DFT results

crystal, symmetry, functional, remark, result, experiment
wurtzite indium antimonide, -, PBE+D3(BJ), doubtful, shear modulus (VRH average) 18.38 GPa; polycrystalline Young's modulus (Hill) 48.02 GPa; elastic constant C11 67.56 GPa; elastic constant C12 32.88 GPa; elastic constant C13 22.10 GPa; elastic constant C33 83.27 GPa, "InSb (zincblende, F-43m): shear modulus 24.2 GPa (isotropic polycrystal average), Young's modulus 61.9 GPa (isotropic polycrystal average)"
CdCu3O4, Pm, MACE-MPA-0 (machine-learned potential), -, shear modulus (VRH average) 14.70 GPa; polycrystalline Young's modulus (Hill) 41.14 GPa, -